Calculated properties

We ran r2SCAN with independent particles and r2SCANh's gap, where absorption reaches 1 per μm on Ba3Nb5O14N (space group Pc) (gap: own, wavelength: 589, thickness: 500) (remark: 0.52 eV above the gap) and found that its photon energy at which absorption reaches 1 per μm is 2.73 eV.